{"compound": "Ca2RuTaO6", "space_group": "P4/mmm", "method": "GGA-PBE", "magnetic moment per atom [μB per atom]": 0.10}
{"compound": "WVN2Se2", "space_group": "P4/mmm, No. 123", "system": "under biaxial strain of +3% in the (001) plane", "method": "r2SCAN+rVV10", "magnetic moment per atom [μB per atom]": 0.29}
{"compound": "magnesium nickel titanium oxide (MgNiTi2O6)", "space_group": "R3, No. 146", "method": "GGA-PBEsol", "magnetic moment per atom [μB per atom]": 0.20}
{"compound": "SbVSe4", "space_group": "P-6m2", "system": "+2% biaxial strain in the (0001) plane", "method": "rSCAN", "magnetic moment per atom [μB per atom]": 0.17}
{"compound": "VHfS3Se", "space_group": "P3m1, No. 156", "method": "DFT-LDA", "magnetic moment per atom [μB per atom]": 0.17}
{"compound": "CrCsOF3", "space_group": "Pbam, No. 55", "method": "PBE+U", "magnetic moment per atom [μB per atom]": 0.00}
{"compound": "barium vanadium oxide (BaVO3)", "space_group": "P1, No. 1", "method": "PBE+U", "magnetic moment per atom [μB per atom]": 0.20}
{"compound": "cubic GaV4S8", "method": "SCAN", "magnetic moment per atom [μB per atom]": 0.38, "expt.": "saturation moment per atom = 0.062 μB"}
{"compound": "MnFeCoNi", "space_group": "P2/m", "system": "-2.25% biaxial strain in the (001) plane", "method": "DFT-LDA", "magnetic moment per atom [μB per atom]": 1.25, "expt.": "unstrained MnFeCoNi (fcc, Fm-3m): saturation moment per atom = 0.19 μB (as-cast, not at 0 K)"}
{"compound": "Sr2TiFeO6", "space_group": "P4/mmm", "method": "GGA-PBEsol", "remark": "doubtful", "magnetic moment per atom [μB per atom]": 0.28}
{"compound": "magnesium zinc copper oxide (MgZn4CuO6)", "space_group": "P3m1, No. 156", "method": "r²SCAN", "magnetic moment per atom [μB per atom]": 0.08}
{"compound": "gadolinium platinum germanide (GdPt3Ge)", "space_group": "P4/nmm, No. 129", "method": "PBE+U", "magnetic moment per atom [μB per atom]": 1.42}
{"compound": "Ta-Co-Rh-Cu compound Ta4Co6RhCu", "space_group": "Cm, No. 8", "system": "under biaxial strain of -1.6% in the (100) plane", "method": "GGA-PBEsol", "magnetic moment per atom [μB per atom]": 0.19}
{"compound": "HgNd2GeO6", "space_group": "P4/mmm, No. 123", "system": "constrained to the Nd2HgSiO6 lattice", "method": "GGA-PBEsol", "magnetic moment per atom [μB per atom]": 0.68}
{"compound": "Mn-Fe compound MnFe2", "space_group": "Fmmm, No. 69", "system": "-4.5% biaxial (001) strain at constant perpendicular cell length", "method": "GGA-PBEsol", "magnetic moment per atom [μB per atom]": 1.49}
{"compound": "chromium gallium carbide (Cr3Ga2C)", "space_group": "P4132, No. 213", "method": "GGA-PBE", "magnetic moment per atom [μB per atom]": 0.56}